Task: estimate the r2SCAN+rVV10 result for a surface Ru atom (bonded to 6 Al and 4 Ru, and to Cl of the adsorbate; 0.1 Å above the adsorbate-free surface's top heavy atom; one of 3 alike) beside reacted GaCl3 (split into ClGa (on Ru) and 2 × Cl (on Al and Ru)) on clean RuAl(110) (adsorbed at an areal density of 1.00/nm²) (remark: other products may be lower).
Answer: minimum Ru–Al bond length 2.51 Å, largest bonded Ru–Al distance 2.67 Å, d_min(Ru–Ru) 2.91 Å, Ru-Ru bond length (max) 3.03 Å and d(Ru–Cl_ads) 2.49 Å

Q: What does optB88-vdW//r2SCAN+rVV10 give for the reaction C6H6 → C6H5* + H* (by C-H scission) on clean W(110) surface (1.13 nm² surface unit cell) (remark: not checked against measurements)?
A: The reaction energy to the adsorbed products, relative to the separated reactants is -2.33 eV.